Simulation summary

[r2SCAN with HSE06 band edges] InAl7N8 (indium aluminum nitride) (Cm), Y_{In} center, ordered alloy, chemical potentials referenced to the elemental phases (remark: not checked against measurements): formation energy with the Fermi level at midgap = -2.02 eV, most stable charge state with the Fermi level at midgap = 0.00 e
[r2SCAN+rVV10] β-Si3N4(0001) with NH2 and NH coverages of 6.0 and 6.0 nm⁻², band of the twist of NH2 bonded to two Si (mixed with the Mo-N stretch of N bonded to Mo and Si; Si-N stretch of N bonded to Mo and Si; the lower in wavenumber of 2 such; one mode per cell) at the reacting site after the step N-H* + MoF6 → N-MoF5* + HF, computational cell 1.5 nm² in area (remark: such values missed their lab check in r2SCAN+rVV10; the product may have lower forms): harm. freq. = 1105 cm-1
[ωB97M-V/SMD//B3LYP-D4] HF-assisted hydrolysis of the Si–O bond in the SiO2 cluster model Si(OSiH3)F2-OSiH3 in aqueous solution, 3 added explicit waters, c(etchant) = 1 mol/L, along the associative path (remark: this method missed its lab check): gas-phase electronic contribution to the activation free energy at 25 °C = -2.5 kJ/mol, implicit-solvent correction to the activation free energy at 25 °C = -8.9 kJ/mol, ZPE correction to the activation free energy at 25 °C = 7.2 kJ/mol, thermal enthalpy term in the activation free energy at 25 °C = -4.3 kJ/mol, entropy term (-TΔS) of the free energy barrier at 25 °C = 66.8 kJ/mol
[ωB97M-V//ωB97X-D3(BJ)] dissociation of SeF5 into SeF4 and F in the gas phase (remark: not checked against measurements): bond dissociation energy D_0 = 1.22 eV
[ωB97M-V//PBE0-D3(BJ)] gas-phase reaction N2H4 → 2 NH2 (remark: not checked against measurements): ΔH_298K of reaction = 278.0 kJ/mol
[r2SCAN+rVV10] isolated O2 molecule on unsupported graphene with a V6 pore (one hexagon removed) lined by 6 N atoms in place of C, dissociated and chemisorbed (remark: one such state, which may not be the lowest): total spin moment Ms = 0.00 μB
[ωB97M-V//ωB97X-D3(BJ)] the gas-phase dissociation AlMe2(iPr)⁺ → AlMe2 + iPr⁺ (remark: not checked against measurements): ΔE_diss(0 K) = 2.48 eV
[ωB97X-D3(BJ)] gaseous TiCpF3⁺, doublet, cation of: (cyclopentadienyl)trifluorotitanium: zero point energy (ZPE) = 2.441 eV
[DFT (r2SCAN)] hexagonal La2O3, Al_{La} center, charge 0, C3 but nearly C3v symmetry, local vibrational mode: the 3rd highest of 3, mainly a stretch of O-Al (remark: its lab check passed, but had no case like this): harm. freq. = 608 cm-1
[rev-vdW-DF2] an adlayer of CH2CHCH2 on Co/Si-terminated CoSi2(110), 1.21 nm² cell (remark: not checked against measurements; lies above a mixture of thinner and denser layers in rev-vdW-DF2): integral formation energy per adsorbate at 4.1 nm⁻², CH4(g)/H2(g) references = 2.47 eV, integral formation energy per adsorbate at 5.8 nm⁻², CH4(g)/H2(g) references = 2.93 eV
[r2SCAN + Boltzmann transport] η2-CuAl (remark: this method missed its lab check): xx component of the phonon-limited resistivity tensor at T = 673 K, a direction = 14.3 micro-ohm cm, phonon-limited resistivity at 673 K, yy component, along b = 9.85 micro-ohm cm, zz component of the phonon-limited resistivity tensor at 673 K = 11.8 micro-ohm cm, off-diagonal xz component of the phonon-limited resistivity tensor at 673 K = 1.67 micro-ohm cm, directionally averaged electron-phonon resistivity at 673 K = 11.6 micro-ohm cm
[r2SCAN+rVV10] GaS monolayer, free-standing, with one top-side S point vacancy and one Pd atom (remark: this method missed its lab check): depth of the deepest binding site below the free-atom energy (positive if bound) = 5.06 eV, energy at the penetration transition state, referenced to the free atom = -1.99 eV, ΔE at the most stable site vs. bulk Pd = -0.62 eV, energy change on moving one Pd atom from the bulk to the transition state for crossing the sheet = 2.45 eV, ΔE at the most stable site, relative to an adatom on the defect-free sheet = -2.80 eV, transition-state energy for passing through the sheet, relative to an adatom on the pristine sheet = 0.28 eV